Computed values

[ωB97M-V/SMD//B3LYP-D4] first transition state in the aqueous cleavage of the Si-O bond of SiF3-OGa(OH)2(H2O) (a cluster model of a silicate of Ga) by HF2⁻, 3 further explicit waters, etchant at 1 mol/L, associative path; at this point: Si-F forms and H transfer: Si-O Wiberg bond order (bond to the leaving group) = 0.87, intrinsic atomic orbital charge on the central Si = 2.07 e, intrinsic atomic orbital charge on the leaving O = -1.01 e, Si-F Wiberg bond order (forming bond) = 0.15
[r2SCAN+rVV10 with HSE06 band edges] In4AsP3 (P-43m), interstitial Pt, an ordered alloy (remark: a lower state may be missing): highest stable charge = 1 e, lowest stable charge = 0.00 e
[r²SCAN] amorphous In-Ga oxide (In:Ga = 2:1), Ga atom (with a share of the trapped electrons; neighbours O at 1.93, 1.94, 2.02 and 2.04 Å; nearest metal In at 2.80 Å; 3.29 Å from the defect) at interstitial H (charge -1; as a hydroxyl; nearest metals Ga at 2.5 Å, In at 2.7 Å, In at 2.8 Å, In at 3.0 Å and In at 3.1 Å) (remark: not checked against measurements; a learned potential made the glass; it may ionize in a larger cell; metals trap two of the electrons, and in HSE06 such forms are almost never as stable as charge +1; includes a lasting rearrangement of the glass; without the cell's charged background, about 0.2 eV higher per unit of positive charge; with the core hole its sign may differ): initial-state Ga 1s binding-energy shift (relative to its element's mean in the defect-free film) = 0.03 eV, initial-state Ga 1s binding-energy shift (relative to the same atom without the defect) = -0.01 eV
[r2SCAN+rVV10] polar orthorhombic (Pca21) HfO2 with Al on 9.38% of the cation sites and V on 9.38% of the cation sites, stress-free, one quasi-random Hf26Al3V3O64 cell, single domain, axis 1 the long one and 3 along the polarization as counted from fluorite (remark: not checked against measurements; functionals disagree widely): piezoelectric constant e33 = -1.44 C/m²
[rev-vdW-DF2//r2SCAN+rVV10] otherwise clean InAs(110), reaction C2H5* + H* → C2H6(g) (recombinative desorption) at two top atoms that face each other across a trough (In-C2H5 and As-H), 1.57 nm² cell (remark: not checked against measurements): reaction energy (to the separated products) = -0.85 eV, reaction energy (to the adsorbed products, before desorption) = -1.06 eV, desorption energy of the gaseous product = 0.20 eV
[r2SCAN+rVV10] tetragonal (P42/nmc) ZrO2:Nd with Nd at a cation-site fraction of 6.25% and compensating V_O at an O-site fraction of 1.56%, on a (001) polar-phase template at -2% epitaxial strain, in its own energetically favored orientation, one Zr30Nd2O63 quasirandom configuration: mean Born effective charge of Nd = 4.16 e, mean Born effective charge of Zr = 5.43 e, mean Born effective charge of O = -2.72 e
[r²SCAN] interstitial B at the coincidence interface of Si-terminated CoSi2(111) with Ti(0001), one solute atom per 0.86 nm², matched at 7:12 surface cells, rotated by 10.9°, Ti strained by -2.2% and -2.2% (remark: this method missed its lab check; an idealized interface, with no sites tried inside the Ti; the partner has distorted; it's nearly two separate defects in one place; the fracture surfaces are metastable; the host has moments that may be an artifact; the interface was relaxed in a higher electronic state; on the faces it's nearly two separate defects; the conductor would break within itself first): Rice-Wang change in the work of separation per solute atom (negative if embrittling) (solute on the CoSi2 fracture surface) = 1.14 eV, change in the work of separation per area (solute on the CoSi2 fracture surface) = 0.21 J/m²
[r²SCAN] zirconium trialuminide (Al3Zr) (I4/mmm), unsupported nanowire of diameter 0.81 nm with its axis along [100], made, D0₂₃-type, 12 atoms per period along the axis, Al9Zr3, T = 300 K, I ∥ wire axis (remark: not checked against measurements; magnetic here, unlike the bulk, perhaps spuriously; functionals differ widely on its moments; its moments gain little, and may vanish with more k-points): ballistic conductance (Fermi level shifted by -0.2 eV) = 4.21 G₀, ballistic conductance (Fermi level shifted by -0.1 eV) = 4.00 G₀, ballistic conductance (Fermi level shifted by +0.1 eV) = 3.27 G₀, ballistic conductance (Fermi level shifted by +0.2 eV) = 3.80 G₀
[LAK on r2SCAN geometries] amorphous Ga-Zn-O with Ga:Zn = 1:1, O atom (bonded to 1 Ga and 2 Zn; 3.42 Å from the defect) at interstitial H (charge -1; as H on metal; nearest metals Zn at 1.6 Å, Zn at 1.7 Å, Ga at 3.2 Å, Ga at 3.2 Å and Ga at 3.5 Å) (remark: such values missed their lab check; a learned potential made the glass; usually not the lowest form at this charge; includes a lasting rearrangement of the glass): quadrupole coupling C_Q of ¹⁷O = 5.49 MHz
[RPBE//rev-vdW-DF2] reaction Rh(acac)(cod)* → Rh(cyclo[CH2CH2CHCHCH2CHCHCH])(acac)* + H* on Rh(211) precovered with 4.5 Si per nm², 1.78 nm² cell, acac: acetylacetonate, cod: 1,5-cyclooctadiene (remark: the clean surface was searched harder than the layer; it binds differently on the clean surface): energy of the transition state less that on the clean surface, both relative to the gas = 1.10 eV
[r2SCAN+rVV10] clean Ru(0001), band of the symmetric C-H stretch of CH3 bonded to Pt (3 modes per cell) at the reacting site after the step Pt(MeCp)Me3 → C9H15Pt* + H* (Pt(MeCp)Me3 dissociates at a C-H bond of the ring's methyl), cell area 1.0 nm² (remark: such values missed their lab check in r2SCAN+rVV10; the product may have lower forms): harmonic wavenumber of the band's lowest mode = 3003 cm-1, harmonic wavenumber of the band's highest mode = 3009 cm-1
[r2SCAN molecular dynamics] clean W(110) surface after addition of 7.1 H/nm², recoil ejection of W from the surface, single MD trajectory, 11.34 eV outward normal recoil of W (10 W-W, 3 W-H surface bonds, depth 1.07 Å below the top atom), cell area 0.85 nm², 0 K: magnetic moment within the W's atomic spheres (at 166.67 fs) = 4.38 μB, magnetic moment within the W's atomic spheres (at 216.58 fs) = 4.50 μB, magnetic moment within the W's atomic spheres (at 272.83 fs) = 4.53 μB
[HSE06 (partly with r2SCAN force constants) + T-matrix and Boltzmann transport] cubic BAs (F-43m), Y on B's site, charge +2, Y relaxed off the site, no free-carrier scattering, 1e20 defects/cm³ (remark: the same calculation in r2SCAN missed its lab check on dopants that give free carriers; rough, as its electronic state depends on the k-points; the force constants are rough): reduction of the lattice thermal conductivity at 300 K = 95 %, added thermal resistivity at 300 K = 11 m K/kW
[r2SCAN on HSE06 geometries] monoclinic hafnium oxide (P21/c), Cu–N defect pair (Cu_i–N_O), charge +1, spin 1/2, on the O site with 3 Hf at a mean 2.08 Å, about C1 symmetry, nucleus: Cu with 1 N at 1.90 Å, 3 O at 1.94 to 1.95 Å and 2 Hf at 2.52 to 2.54 Å, part of the defect and with the most spin (remark: transition-metal guests' couplings missed their lab check; the orbital term is left out, and may be large): axial ⁶³Cu hyperfine coupling b (A∥ = a + 2b) = -201 MHz
[r2SCAN on HSE06 geometries] monoclinic ZrO2 (P21/c), Ta on Zr's site next to a vacancy of O, charge 0, spin 1/2, on the O site with 4 Zr at a mean 2.21 Å, about C1 symmetry, nucleus: O with 4 Zr at 2.11 to 2.34 Å, 3.89 Å from the atom with the most spin: quadrupole coupling eQVzz/h of ¹⁷O = -1.29 MHz, net spin on the atom (in its Voronoi cell) = 0.023 electrons
[RPBE] diffusion of the pair of substitutional Cl and a vacancy on Si sites along the (103)[010] symmetric tilt grain boundary in C11b MoSi2 (remark: not checked against measurements): migration barrier (along [010]) = 2.15 eV, migration barrier (along [-301]) = 2.58 eV, migration barrier in the easiest direction minus the bulk's = 0.78 eV, migration barrier in the easiest direction minus the bulk's, plus the segregation energy = -0.69 eV
[RPBE] individual Sb adatom at the Pd(111) B-step with triangular microfacets (remark: not checked against measurements; the slab's magnetism may be an artefact): adsorption energy at the step's foot, from the free atom (negative if bound) = -4.569 eV
[PBEsol] aluminum (Al) (Fm-3m), random distribution of Cu on the Al sublattice, 25.0 defects per 100 lattice sites: typical distance from Cu to the nearest Cu = 2.73 Å, typical distance from Cu to the nearest Al = 2.61 Å, typical distance from Al to the nearest Al = 2.70 Å
[PBEsol ΔSCF on r2SCAN geometries] 4H-SiC (P63mc), Ga on Si's site next to interstitial H, 4H polytype, charge 0, on the Si site with 4 C at 1.89 to 1.90 Å, atom: C with 3 Si at 1.85 to 1.86 Å and 1 Ga at 1.92 Å, 1.9 Å from the defect (remark: such values missed their lab check): core-level C 1s binding-energy shift (relative to the same site in the perfect crystal) = -0.26 eV, core-level C 1s binding-energy shift (relative to the mean over C's sites in the perfect crystal) = -0.23 eV
[PBEsol] Ge(111), with one H on each top Ge atom, band of the Ge-H stretch of GeH bonded to three Ge (4 modes per cell) at the reacting site after the step Ge-H* + Hf(NMe2)4 → Ge-Hf(NMe2)3* + HNMe2, 1.2 nm² cell (remark: not checked against measurements; the product may have lower forms): infrared intensity (per cell, field normal to the surface) = 75 km/mol
[HSE06] w-aluminum nitride, Ti on the Al site (Ti_Al), charge 0, spin 1/2, about Cs symmetry, nucleus: N with 3 Al at 1.87 to 1.88 Å and 1 Ti at 2.06 Å, 2.06 Å from the atom with the most spin: principal ¹⁴N hyperfine value (smallest in size) = -0.73 MHz, principal ¹⁴N hyperfine value (middle in size) = -4.01 MHz, principal ¹⁴N hyperfine value (largest in size) = -4.45 MHz, core-polarization part of the isotropic ¹⁴N hyperfine coupling = -0.27 MHz
[RPBE//rev-vdW-DF2] reaction Ni(dmap)2* → Ni(CH3N(CH3)CH2C(CH3)O)(dmap)* + H* on Ni/Si-terminated NiSi(111) precovered with 3.9 CH3 per nm², 1.54 nm² cell, dmap: 1-dimethylamino-2-propoxide (remark: the barrier may be far too high, as the path may not begin at the reactant's lowest pose; the layer rearranges into a higher form than its reference, and a lower one may exist): energy of the transition state relative to the gas-phase reactant = 3.11 eV
[r2SCAN+rVV10 + harmonic transition-state theory on rescaled rev-vdW-DF2 geometries and vibrations] inward P diffusion step at the Al3Sc(111) surface terminated by Al and Sc, P coverage 1.1 atoms/nm², from the most stable surface site to the most stable subsurface site up to 2.15 Å deep (remark: not checked against measurements; the saddle leads to a state with a displaced host atom): log10 of the rate constant in s⁻¹ (200 °C) = -7.7, log10 of the rate constant in s⁻¹ (300 °C) = -4.2, log10 of the rate constant in s⁻¹ (400 °C) = -1.7
[r2SCAN + a Boltzmann size-effect model] LiIr3 (Imm2), (101) top surface, current in that plane and perpendicular to [11-1], single crystal with fully diffuse surfaces (remark: not checked against measurements; its bulk resistivity comes from a calculation that missed its lab check): thin-film resistivity at 295 K (5 nm thick) = 26.3 μΩ cm, thin-film resistivity at 295 K (10 nm thick) = 22.0 μΩ cm, thin-film resistivity at 295 K (20 nm thick) = 19.6 μΩ cm